Calculated properties

the aqueous oxidation of the Ge-Sn bond of GeF3-SnH3 (a cluster model of GeSn) by HO2⁻, 3 further explicit waters, etchant at 1 mol/L, multistep oxidation / ωB97M-V/C-PCM//B3LYP-D4 (remark: this method missed its lab check; the change with temperature is unreliable; another path, with a much lower barrier, may be taken instead; a lower path may exist; probably too high, as this functional overestimates saddles with a long O-O bond) / log10 of the pseudo-first-order Eyring rate constant per bond in s⁻¹ at 80 °C and 1 mol/L etchant: 0.4
SiH3-SiH3 as a silicon cluster model, Si-Si bond oxidized by Cl2(aq), concerted oxidation with 3 additional explicit waters, etchant concentration 1 mol L⁻¹ / DLPNO-CCSD(T)/CBS//B3LYP-D4 plus ωB97M-V/SMD solvation (remark: this method missed its lab check; the change with temperature is unreliable) / log10 of the pseudo-first-order Eyring rate constant per bond in s⁻¹ at 80 °C and 1 mol/L etchant: -3.4
aqueous cleavage of the Ge-Ge bond of Ge(OH)2-Ge on an edge of a ten-atom cage cut from germanium and capped with H, as on a (100) face (a cluster model of germanium) by OH⁻, 3 additional explicit water molecules, 1 M etchant, associative mechanism / ωB97M-V/C-PCM//B3LYP-D4 (remark: this method missed its lab check; the change with temperature is unreliable; ωB97M-V's barriers for Ge and SiGe are far above those from measured etch rates) / log10 of the pseudo-first-order Eyring rate constant per bond in s⁻¹ at 80 °C and 1 mol/L etchant: 1.4
aqueous cleavage of the Si-O bond of SiF-O at a bridgehead of the cage Si(OSiH2O)3SiH (a cluster model of SiO2) by F⁻, 3 additional explicit water molecules, 1 M etchant, associative mechanism / r²SCAN-D4/SMD//B3LYP-D4 (remark: this method missed its lab check; the change with temperature is unreliable) / log10 of the pseudo-first-order Eyring rate constant per bond in s⁻¹ at 80 °C and 1 mol/L etchant: 4.5
Si-N bond breaking by H2O (NH3-assisted, aqueous, Si3N4 cluster model Si(NHSiH3)2(NH2)-NH2), 3 additional explicit water molecules, 1 M etchant, associative mechanism / ωB97M-V/C-PCM//B3LYP-D4 (remark: this method missed its lab check; the change with temperature is unreliable; ωB97M-V's Si-N barriers are far below those from measured etch rates) / log10 of the pseudo-first-order Eyring rate constant per bond in s⁻¹ at 80 °C and 1 mol/L etchant: -0.9
HF-mediated In–As bond scission in the InAs model cluster In(OH)2(H2O)-AsH2 in water, without additional explicit water molecules, etchant 1 mol L⁻¹, route in which the metal binds the incoming group first / LC-ωPBE-D3(BJ)/SMD//B3LYP-D4 (remark: this method missed its lab check; the change with temperature is unreliable; the metal has fewer neighbors than in many solids, so may react far more easily than its film; the metal may hold too few waters; ωB97M-V's barriers on metals are below measured ones) / log10 of the pseudo-first-order Eyring rate constant per bond in s⁻¹ at 80 °C and 1 mol/L etchant: -2.0
breaking of the Si–O bond in the SiO2 model compound Si(OSiH3)3-OSiH3 by HF combined with HCl under aqueous conditions, associative mechanism, 3 additional explicit waters, preformed etchant complex at 1 mol/L / r²SCAN-D4/SMD//B3LYP-D4 (remark: this method missed its lab check; the change with temperature is unreliable) / log10 of the reaction rate per bond in 1/s from the Eyring equation at 80 °C with the preassociated etchant complex at 1 M: 1.0
SiH3-SiH3 as a silicon cluster model, Si-Si bond oxidized by H2O2(aq), 1 mol/L etchant, direct one-step oxidation, no extra explicit H2O / ωB97M-V/C-PCM//B3LYP-D4 (remark: this method missed its lab check; the change with temperature is unreliable) / log10 of the pseudo-first-order Eyring rate constant per bond in s⁻¹ at 80 °C and 1 mol/L etchant: -13.5
aqueous cleavage of the Si-O bond of Si(CH3)2(OH)-OH (a cluster model of a low-k organosilicate) by OH⁻, 3 additional explicit water molecules, 1 M etchant, associative mechanism / r²SCAN-D4/SMD//B3LYP-D4 (remark: this method missed its lab check; the change with temperature is unreliable) / log10 of the pseudo-first-order Eyring rate constant per bond in s⁻¹ at 80 °C and 1 mol/L etchant: 2.2
aqueous reaction of OH⁻ and N(CH3)4⁺ with Si(NH2)2(OH)-N(SiH3)2 (a model cluster for Si3N4) that breaks the Si–N bond, associative mechanism, 3 additional explicit waters, preformed etchant complex at 1 mol/L / ωB97M-V/C-PCM//B3LYP-D4 (remark: this method missed its lab check; the change with temperature is unreliable; ωB97M-V's Si-N barriers are far below those from measured etch rates) / log10 of the reaction rate per bond in 1/s from the Eyring equation at 80 °C with the preassociated etchant complex at 1 M: 3.1
aqueous oxidation of the Si-Si bond of Si(NH2)3-SiH3 (a cluster model of silicon-rich nitride) by peracetic acid, explicit solvation by 3 extra waters, 1 molar etchant, oxidation in more than one elementary step / LC-ωPBE-D3(BJ)/SMD//B3LYP-D4 (remark: this method missed its lab check; the change with temperature is unreliable) / log10 of the pseudo-first-order Eyring rate constant per bond in s⁻¹ at 80 °C and 1 mol/L etchant: 6.3
Si-Si bond oxidation by peracetic acid in water (Si cluster model Si(OH)3-Si(SiH3)3), explicit solvation by 3 extra waters, 1 molar etchant, oxidation in more than one elementary step / r²SCAN-D4/SMD//B3LYP-D4 (remark: this method missed its lab check; the change with temperature is unreliable) / log10 of the pseudo-first-order Eyring rate constant per bond in s⁻¹ at 80 °C and 1 mol/L etchant: 2.6